Computed values

formula; space group; system; method; remark; result
gaseous RuH2F2; -; name: difluorodihydridoruthenium; ωB97M-V//ωB97X-D3(BJ); -; "Ru 4d weight in the excess-electron MO of the relaxed anion 85 %; F 2p weight in the excess-electron MO of the relaxed anion 14 %; RMS radius of the excess-electron orbital in the relaxed anion 1.2 angstrom"
an O vacancy near the interface of amorphous Al2O3 on amorphous InGa3Zn2O8; -; 4.0 Å into the amorphous Al2O3 from interface 2, at a site bonded to 3 Al, Fermi level at the VBM of amorphous InGa3Zn2O8, against O2 molecules; HSE; "one site in one model; the defect moves or rebonds away from this site; a lower structure may be missing; not checked against measurements"; E_form(q = +2) -2.60 eV
SiHOH(ads) on the mixed Mo–Si termination of tetragonal MoSi2(110); -; -; rev-vdW-DF2; -; "sum of net atomic Bader charges over the adsorbate -0.29 e; ΔWF on adsorption, 1.25 nm² per adsorbate -0.02 eV; highest harmonic wavenumber of the adsorbate 3712 cm⁻¹"
initially bare Cu(110), after adsorbing 1.4 Br per nm²; -; 0.72 nm² cell; r2SCAN+rVV10; -; nbb,broken per simulation cell 0.0
NiSi2; Fm-3m; free-standing 3.11 nm thick (111) film, 30 atomic layers, both faces Si-terminated and cut 0.78 Å above the next Ni layer, 300 K, current along [10-1]; r²SCAN; not checked against measurements; "ballistic conductance per unit width at E − EF = -0.2 eV 16.3 G₀/nm; ballistic conductance per unit width at E − EF = -0.1 eV 17.8 G₀/nm; ballistic conductance per unit width at E − EF = +0.1 eV 19.2 G₀/nm; ballistic conductance per unit width at E − EF = +0.2 eV 20.4 G₀/nm"
Pd3In; Pm-3m; r2SCAN structure; HSE06 + Boltzmann transport with a constant mean free path; "the same calculation in r2SCAN missed its lab check; the mean Hall coefficient's sign depends on the scattering that is assumed"; ordinary Hall coefficient R0 in the weak-field limit at 295 K (negative for electron-like carriers) 0.113 ×10⁻¹⁰ m³/C
clean Ru(0001) surface; -; "reaction Hf(NMe2)4 → Hf(NMe2)3* + NMe2* (Hf(NMe2)4 = tetrakis(dimethylamido)hafnium) at a full inhibitor layer of butylamine (bound by BuNH2 → C4H10N* + ½ H2; 2.5 per nm²), 1.57 nm² cell, gas at 10 Pa"; transition-state theory on optB88-vdW//r2SCAN+rVV10; "not checked against measurements; from a constrained structure, not a true saddle; the final products' energy is unknown; the inhibitors move aside, over an unknown barrier; with estimated vibrations"; "log10(net TOF / s⁻¹) at 150 °C, without competing reactions -28.0; log10(net TOF / s⁻¹) at 250 °C, without competing reactions -23.9; log10(net TOF / s⁻¹) at 350 °C, without competing reactions -21.1"
trifluoroacetylacetone (enol) adsorbed on bare Co(0001); -; coverage 1.19 per nm², intact; vdW-DF2; the same calculation in r2SCAN+rVV10 missed its lab check; adsorption energy, defined as E(adsorbate/surface) − E(surface) − E(free adsorbate) -0.20 eV
bare Mo(110) following sulfur adsorption, 7.2 × 10¹⁴ cm⁻² S added; -; removal of one surface atom as Mo(g), 0.84 nm² cell; rev-vdW-DF2//r2SCAN+rVV10; "not checked against measurements; an upper bound"; E_rem, lowest value among the sites found, any ligands sourced from the surface 7.81 eV
amorphous indium gallium zinc oxide with an atomic ratio of In:Ga:Zn = 2:1:1; -; "O atom (neighbours In at 2.08 Å (which has 6 O), In at 2.15 Å (4 O), In at 2.15 Å (5 O), In at 2.57 Å (5 O); 3.49 Å from the defect) at an O vacancy (charge 0; the missing O was bonded to 4 In; nearest metals In at 1.9 Å, In at 2.2 Å, In at 2.6 Å, In at 2.7 Å and Zn at 3.2 Å), 1 eV broadening, energy scale calibrated to ZnO's measured peak"; r2SCAN with a full core hole; "not checked against measurements; a learned potential made the glass"; "maximum cross-section σ_max of the 1st of 3 O K-edge absorption peaks 1.08 Mb; O K-edge absorption cross section at the 2nd of 3 peaks 0.57 Mb; O K-edge absorption cross section at the 3rd of 3 peaks 0.46 Mb"
amorphous Ta2O5 with 4.7 OH per nm²; -; "reaction [C4H9S]* + HfCl4 → Cl* + [C4H9S]HfCl3* at a full inhibitor layer of butanethiol (bound by BuSH + OH* → C4H9S* + H2O; 3.1 per nm²), less one molecule per cell,, 1.27 nm² cell, gas at 10 Pa"; transition-state theory on rev-vdW-DF2//r2SCAN+rVV10; "not checked against measurements; an unconfirmed saddle; one patch of a glass that a learned potential made; the product can fall back, so it assumes a further step that takes 1 s; the slab has a lower form; with estimated vibrations"; "log10(net TOF / s⁻¹) at 150 °C, without competing reactions -0.6; log10(net TOF / s⁻¹) at 250 °C, without competing reactions -0.5; log10(net TOF / s⁻¹) at 350 °C, without competing reactions -1.1"
the reaction Ir(CH2CHCHCH2)Cp(g) + 1/4 N2H4(g) → Ir(s) + CpH(g) + CH2CHCHCH2(g) + 1/4 N2(g); -; -; RPBE//rev-vdW-DF2; this method missed its lab check, putting depositions too far uphill; "E_elec(products) − E_elec(reactants) -0.75 eV; free energy change of the reaction at 200 °C, 1 bar of each gas -1.72 eV; free energy change of the reaction at 300 °C, 1 bar of each gas -1.90 eV; free energy change of the reaction at 400 °C, 1 bar of each gas -2.08 eV"
gaseous W(N2); -; name: (dinitrogen)tungsten; PBE0-D3(BJ)//ωB97X-D3(BJ); "not checked against measurements; includes a large, rough spin-orbit shift; a ground state's spin is unsure"; "IE_v 6.86 eV; adiabatic ionisation potential (AIP) 6.90 eV; VEA 0.68 eV"
aqueous-phase reaction of H3PO4 with SiH(OH)2–OSiH3 (hydrogen silsesquioxane cluster model) that breaks the Si–O bond; -; 3 further explicit waters, etchant at 1 mol/L, associative path; ωB97M-V/SMD//B3LYP-D4; this method missed its lab check; "gas-phase electronic contribution to the activation free energy at 25 °C -74.2 kJ/mol; continuum solvation contribution to ΔG‡ at 25 °C 81.7 kJ/mol; ΔZPE‡ at 25 °C 3.6 kJ/mol; thermal enthalpy part of the Gibbs energy barrier at 25 °C -6.1 kJ/mol; activation entropy term −TΔS‡ at 25 °C 66.2 kJ/mol"
bixbyite indium oxide; -; silicon-on-indium substitution, S6-symmetric In site, charge +1, no free-carrier scattering, 1e20 defects/cm³; HSE06 (partly with r2SCAN force constants) + T-matrix and Boltzmann transport; "the same calculation in r2SCAN missed its lab check on dopants that give free carriers; the defect's scattering is probably a little low"; "κL reduction at 300 K 7.3 %; defect-induced thermal resistivity at 300 K 6.2 m K/kW"
gas-phase dissociative electron attachment e⁻ + SnCl2(PMe3) → SnCl2⁻ + PMe3; -; -; PBE0-D3(BJ)//ωB97X-D3(BJ); not checked against measurements; thermodynamic threshold (T = 0 K) -0.40 eV
amorphous indium gallium zinc oxide with an atomic ratio of In:Ga:Zn = 5:1:3; -; "O atom (bonded to 4 In; 3.93 Å from the defect) at interstitial H (charge +1; as a hydroxyl; nearest metals In at 2.6 Å, Zn at 2.6 Å, In at 2.6 Å, In at 2.6 Å and In at 2.7 Å)"; r²SCAN; "such values missed their lab check; a learned potential made the glass"; "electric quadrupole coupling constant C_Q of the O-17 nucleus 2.26 MHz; asymmetry parameter η of the electric field gradient tensor 0.73"
a-InGaZnO4 cooled at a rate of 270 × 10¹² K/s; -; "O atom (bonded to 3 In; 3.17 Å from the defect) at an O vacancy holding two H (charge 0; as two H on metals; the missing O was bonded to 2 In, 1 Ga and 1 Zn; nearest metals Ga at 1.8 Å, In at 2.2 Å, In at 2.3 Å, Zn at 2.3 Å and In at 3.6 Å)"; LAK on r2SCAN geometries; "such values missed their lab check; a learned potential made the glass"; electric quadrupole coupling constant C_Q of the O-17 nucleus 4.24 MHz
(0001) surface of fluorinated α-Al2O3, 10.2 F atoms/nm²; -; top Al atom (originally bonded to 3 F and 3 O) carrying 2 PMe3, in a rebuilt form of the surface, 1.37 nm² cell; r2SCAN+rVV10; "a state may be metastable; the starting site has a lower form; the surface has many rebuilt forms, and lower ones may exist"; "q_Bader(Al) 2.49 e; total Bader charge of the ligands 0.27 e; outward displacement of the Al atom 0.85 angstrom; shortest Al-surface bond distance, d_min 1.72 angstrom; number of surface atoms still bonded to the Al atom 3"
OH-terminated amorphous HfO2 (6.7 OH nm⁻²); -; "HfCl4 adsorbed on a full inhibitor layer of butanethiol (bound by BuSH + OH* → C4H9S* + H2O; 3.3 per nm²), 1.19 nm² cell"; r2SCAN+rVV10; "not checked against measurements; includes a rearrangement of the surface; one patch of a glass that a learned potential made"; adsorption energy of the intact molecule, negative when bound -1.50 eV
Ni (nickel); Fm-3m; in shear on (111) along [11-2], other stresses relaxed; GGA-PBEsol; -; "true shear stress τ at γ = 1.4% 1.13 GPa; true shear stress τ at γ = 3.5% 2.65 GPa; true shear stress τ at γ = 7% 4.54 GPa; true shear stress τ at γ = 10.5% 5.68 GPa; true shear stress τ at γ = 12.2% 5.99 GPa; true shear stress τ at γ = 14% 6.12 GPa"
[Fe(C2H2N3)(H2O)5]+ in water; -; "octahedral, quintet, ligand bound by 1 ring N; ligand, in any protonation state: 1,2,4-triazole"; ωB97M-V/SMD//B3LYP-D4 with no outer waters; -; "E_HOMO -8.671 eV; lowest unoccupied MO energy (orbital may be spatially diffuse) 0.472 eV; solvation energy from a continuum solvent model -378.6 kJ/mol; dipole moment about the center of mass 16.51 D"
In-doped wurtzite GaN with In on 4.17% of cation sites; -; stress-free, one quasi-random Ga46In2N48 cell, single domain; DFT-LDA; not checked against measurements; "piezoelectric stress coefficient e33 0.83 C m⁻²; piezoelectric stress coefficient e31 -0.47 C m⁻²; piezoelectric stress coefficient e15 -0.33 C m⁻²; e31,eff of a substrate-clamped thin film -0.68 C m⁻²"
interstitial H in amorphous Ga-Zn oxide (Ga:Zn = 1:1); -; mean over sites; DD-PBE0; "a learned potential made the glass; not checked against measurements; some of its traps are shallow in r2SCAN, and may ionise in a larger cell"; "(+1/-1) CTL below the CBM 0.29 eV; (+1/-1) charge transition level below the conduction band minimum, after any downhill hop in each charge state 0.29 eV"
reactant complex of the gas-phase reaction Si(CH3)2(N(CH3)2)2 + Si(OH)(OSiH3)3 → Si(CH3)2(N(CH3)2)(OSi(OSiH3)3) + HN(CH3)2; -; "singlet; second reactant: a molecular model of a lone silanol; surface modeled: silica"; ωB97M-V//ωB97X-D3(BJ); not checked against measurements; H(298 K) − ΣH(free reactants, 298 K) -51.1 kJ/mol
reaction Al(CH3)2* + ScCl3* → Al(CH3)2Cl* + ScCl2* on the Al/Sc-terminated Al3Sc(111) surface; -; -; rev-vdW-DF2; "the saddle is only one stage's, and another may be higher; DFT didn't follow the whole path"; "TS Sc···Cl distance (bond cleavage) 4.14 angstrom; r(Al···Cl) of the newly forming bond in the transition structure 2.21 angstrom; absolute value of the transition-state imaginary frequency, frozen slab 40 cm⁻¹; Bader charge on the adsorbate in the transition state (net) -0.43 e; ZPE correction to the forward barrier -0.02 eV"
H-terminated Si(110) (one H per surface Si atom); -; etch step (*Si)(*SiH)2SiF + HF(g) + NH3(g) → (*Si)(*SiH)SiF2 + *SiH2 + NH3(g) (HF breaking the Si-Si chain bond, with NH3 as the proton's relay), 1.25 nm² cell; transition-state theory on HSE06-D3(BJ)//r2SCAN+rVV10 with a ωB97M-V cluster correction; r2SCAN+rVV10 missed its lab check on barriers; "log10 of the rate constant in s⁻¹ for reaction from the adsorbed state at 25 °C -11.6; log10 of the rate constant in s⁻¹ for reaction from the adsorbed state at 250 °C -1.6; log10 of the rate constant in s⁻¹ for reaction from the adsorbed state at 600 °C 3.8"
diamond (carbon); -; magnesium at a substitutional site, charge +1, spin 3/2, about Td symmetry, nucleus: C with 3 C at 1.49 Å and 1 Mg at 1.87 Å, with the most spin, mean of 4 alike; PBEsol on HSE06 geometries; -; "¹³C isotropic hyperfine parameter a_iso 11.4 MHz; anisotropic ¹³C HFC A_aniso (A∥ = A_iso + 2A_aniso) 15.8 MHz; local spin population from Voronoi analysis 0.385 electrons"
ligand exchange reaction [Zn(H2O)6]²⁺ + C2H3N3 → [Zn(C2H3N3)(H2O)5]²⁺ + H2O in water; -; ligand, in any protonation state: 1,2,4-triazole; PBE0-D3(BJ)/SMD//B3LYP-D4 with 12 explicit outer waters; "the same calculation in ωB97M-V/SMD missed its lab check; the method's mean absolute error on like measurements is 2.2 log units"; binding constant expressed as log10 K at 25 °C 3.3
BN (boron nitride); F-43m; zinc-on-boron substitution, charge -1, no free-carrier scattering, 1e20 defects/cm³; HSE06 (partly with r2SCAN force constants) + T-matrix and Boltzmann transport; "the same calculation in r2SCAN missed its lab check on dopants that give free carriers; the defect's scattering is probably a little low"; "κL reduction at 300 K 59 %; defect-induced thermal resistivity at 300 K 1.6 m K/kW"
single gas-phase pair of neutral Si and Se atoms; -; lowest electronic state found, relative to the separate atoms; scalar-relativistic CCSD(T); not checked against measurements; "interatomic potential energy U(r) at r = 1.1 Å 53.64 eV; interatomic potential energy U(r) at r = 1.2 Å 34.27 eV; interatomic potential energy U(r) at r = 1.3 Å 20.56 eV; interatomic potential energy U(r) at r = 1.4 Å 10.99 eV; interatomic potential energy U(r) at r = 1.5 Å 4.496 eV; interatomic potential energy U(r) at r = 1.6 Å 0.213 eV"
gaseous RuO⁺; -; doublet, cation of: ruthenium monoxide; ωB97X-D3(BJ); a ground state's spin is unsure; "stockholder (Hirshfeld) charge on Ru 1.07 e; stockholder (Hirshfeld) charge on O -0.07 e; Hirshfeld spin population on the Ru atom 0.69; Hirshfeld spin population on the O atom 0.31"